Calculated properties

Task: estimate the PBEsol result for wurtzite Al0.83Sc0.17N with Y on 16.7% of the cation sites (stress-free, one quasi-random Al32Sc8Y8N48 cell, single domain) (remark: not checked against measurements).
Answer: elastic constant C11 263 GPa, elastic constant C12 141 GPa, elastic constant C13 124 GPa, elastic constant C33 201 GPa and elastic constant C44 84 GPa